First-principles data

Calculations on Hf₂AuGa₃ in Cm with r2SCAN meta-GGA yield a DOS(EF) (with SOC) of 0.40 per eV per atom.

With r2SCAN meta-GGA, we obtain for Ir₃PtGa₄ in P4/mmm a DOS(EF) (with SOC) of 0.22 per eV per atom.

Calculations on Zr3Pd2PtGa3 in P-6 with r2SCAN meta-GGA yield a DOS(EF) (with SOC) of 0.38 per eV per atom.

Calculations on cubic Laves phase ThMg₂ with r2SCAN meta-GGA yield a DOS(EF) (with SOC) of 0.82 per eV per atom.

Calculations on ScMgAu₂ in P4/mmm with r2SCAN meta-GGA yield a DOS(EF) (with SOC) of 0.46 per eV per atom.

With r2SCAN meta-GGA, we obtain for Remeika phase La₃Co₄Sn₁₃ a DOS(EF) (with SOC) of 0.34 per eV per atom.

Calculations on Mg₃AgSn₂ in P4/mmm with r2SCAN meta-GGA yield a DOS(EF) (with SOC) of 0.41 per eV per atom.

With r2SCAN meta-GGA, we obtain for MgPtSn₂ in P2₁/m a DOS(EF) (with SOC) of 0.30 per eV per atom.

With r2SCAN meta-GGA, we obtain for YbNiC₂ in Amm2 a DOS(EF) (with SOC) of 1.49 per eV per atom.

Calculations on HfPd3Ga2 in P-3m1 with r2SCAN meta-GGA yield a DOS(EF) (with SOC) of 0.39 per eV per atom.

With r2SCAN meta-GGA, we obtain for La₂IrPdAu in P4/nmm a DOS(EF) (with SOC) of 0.35 per eV per atom.

With r2SCAN meta-GGA, we obtain for HoPt₂Si in Pnma a DOS(EF) (with SOC) of 0.35 per eV per atom.

With r2SCAN meta-GGA, we obtain for Ca₂RhIr₃P₄ in P4̄m2 a DOS(EF) (with SOC) of 0.33 per eV per atom and a cohesive energy including spin-orbit coupling of 5.17 eV per atom.

With r2SCAN meta-GGA, we obtain for MgNiSn₃ in C2/m a DOS(EF) (with SOC) of 0.38 per eV per atom.

With r2SCAN meta-GGA, we obtain for LaIrB in Cmce a DOS(EF) (with SOC) of 0.46 per eV per atom and a cohesive energy including spin-orbit coupling of 6.23 eV per atom.

Calculations on Rb₂Al₂Sb₃ in C2/m with r²SCAN+rVV10 yield a DOS(EF) (with SOC) of 0.22 per eV per atom.